Simulation summary

compound & symmetry & system & functional & remark & result \\
\hline
Mn4FeCoAl6 & Amm2 & - & v2-sregTM & - & mean density of states in a window of roughly ±0.4 eV centred on EF 0.620 states/eV per atom; spin polarisation of the electronic states near the Fermi level -60.15 %; largest on-site spin moment 2.248 Bohr magnetons \\
Pt2CoRu5Al8 & I4/mmm & -1% biaxial strain in the (100) plane & GGA-PBEsol & - & mean density of states in a window of roughly ±0.4 eV centred on EF 0.511 states/eV per atom; strain energy 3.665 meV atom⁻¹; average in-plane stress (tensile positive) -4.466 GPa \\
W3TiS7Te & P3m1 & - & LDA & - & mean density of states in a window of roughly ±0.4 eV centred on EF 0.161 states/eV per atom \\
TiV3Co4Si4 & Pm & - & r²SCAN & - & mean density of states in a window of roughly ±0.4 eV centred on EF 0.684 states/eV per atom \\
ScICl & P1 & under biaxial strain of +1.5% in the (001) plane & rev-vdW-DF2 & doubtful: the average over energy may be far from the value at the Fermi level itself, and can even change the other way & mean density of states in a window of roughly ±0.4 eV centred on EF 0.711 states/eV per atom \\
Nb6Au7 & R-3m & - & HSE03 & - & mean density of states in a window of roughly ±0.4 eV centred on EF 0.860 states/eV per atom \\
WMo2NbO8 & P2/m & - & r²SCAN & - & mean density of states in a window of roughly ±0.4 eV centred on EF 0.429 states/eV per atom \\
Bi2Ta2O7 & Fd-3m & - & mBEEF & - & mean density of states in a window of roughly ±0.4 eV centred on EF 0.554 states/eV per atom \\
Y6Au4AlGa & Pmmm & - & GGA-PBEsol & - & mean density of states in a window of roughly ±0.4 eV centred on EF 0.636 states/eV per atom; ΔE relative to the I4/mmm configuration -3.186 meV atom⁻¹ \\
Au5Al2 & C2/c & - & MGGAC & - & mean density of states in a window of roughly ±0.4 eV centred on EF 0.261 states/eV per atom \\
LaYScGaC & Pmmm & under biaxial strain of -0.8% in the (001) plane & GGA-PBEsol & - & mean density of states in a window of roughly ±0.4 eV centred on EF 0.554 states/eV per atom; strain energy 1.631 meV atom⁻¹; average in-plane stress (tensile positive) -1.253 GPa \\
UCo2Si2 & Fmmm & - & r²SCAN & - & mean density of states in a window of roughly ±0.4 eV centred on EF 0.874 states/eV per atom; spin polarisation of the electronic states near the Fermi level 46.04 %; largest on-site spin moment 2.019 Bohr magnetons \\
BiSb3Te6 & C2/c & - & GGA-PBEsol & - & mean density of states in a window of roughly ±0.4 eV centred on EF 0.586 states/eV per atom; ΔE relative to the Imm2 configuration 2.666 meV atom⁻¹ \\
Ti3VS6Se2 & P3m1 & lattice fixed to that of W3VS6Se2 & LDA & - & mean density of states in a window of roughly ±0.4 eV centred on EF 0.533 states/eV per atom; spin polarisation of the electronic states near the Fermi level -1.34 %; largest on-site spin moment 0.581 Bohr magnetons \\
URe2 & Cmcm & under biaxial strain of +3% in the (001) plane & TASK & - & mean density of states in a window of roughly ±0.4 eV centred on EF 1.448 states/eV per atom \\
HfZr6In & Amm2 & [001] axis strained uniaxially by -1.6% & GGA-PBEsol & - & mean density of states in a window of roughly ±0.4 eV centred on EF 1.210 states/eV per atom; strain energy 1.688 meV atom⁻¹; uniaxial stress (tension positive) -1.726 GPa \\